W2Y2O9 (space group P2_1/c); DFT-HSE06; net magnetization: 0.00 μB per atom
MnTi3B4 (space group Pmmm); DFT-r2SCAN (remark: the magnetic order is undecided); net magnetization: 0.00 μB per atom
ZrSnO4 (space group P2/c); PBE0; net magnetization: 0.00 μB per atom
Zr2Dy (space group Cmcm); DFT-r2SCAN (remark: 4f moments left out); net magnetization: 0.00 μB per atom
TaTiSe (space group P4/nmm); DFT-r2SCAN; net magnetization: 0.00 μB per atom
La4O4Se2S (space group Amm2); DFT-r2SCAN; net magnetization: 0.00 μB per atom
NiCo4Zr5 (space group P4/mmm); DFT-r2SCAN; net magnetization: 0.00 μB per atom
Pt5Mn3 (space group Cmmm); DFT-r2SCAN; net magnetization: 0.54 μB per atom
BaAu2Sb2 (space group P21/m); DFT-r2SCAN; net magnetization: 0.00 μB per atom
RuNbSi (space group Ima2); DFT-r2SCAN; net magnetization: 0.00 μB per atom
2H-AlAgO2; DFT-HSE06; net magnetization: 0.00 μB per atom
Sc4GeSe3 (space group C2/m); DFT-r2SCAN; net magnetization: 0.00 μB per atom
Cu3AsSe4 (space group Pmn2_1); DFT-r2SCAN; net magnetization: 0.00 μB per atom
MoNa3N3 (space group Cc); DFT-HSE06; net magnetization: 0.00 μB per atom
cubic GeTe; r2SCAN+rVV10; net magnetization: 0.00 μB per atom
Nd6TbSe8 (space group Fm-3m); DFT-r2SCAN (remark: 4f moments left out); net magnetization: 0.00 μB per atom
InZn4Ag5 (space group P4/mmm); DFT-r2SCAN; net magnetization: 0.00 μB per atom
CsHg2Br4 (space group P-1); r2SCAN+rVV10; net magnetization: 0.00 μB per atom
IrLaGe3 (space group I4mm); DFT-r2SCAN; net magnetization: 0.00 μB per atom
Al2SnCl8 (space group C2/c); r2SCAN+rVV10; net magnetization: 0.00 μB per atom
SbAs3Te6 (space group Cm); r2SCAN+rVV10; net magnetization: 0.00 μB per atom
Pd7YAs2 (space group I4/mmm); DFT-r2SCAN; net magnetization: 0.00 μB per atom
Ni2ZrAl (space group Fm-3m); DFT-r2SCAN; net magnetization: 0.00 μB per atom
RuSeS (space group P213); DFT-r2SCAN; net magnetization: 0.00 μB per atom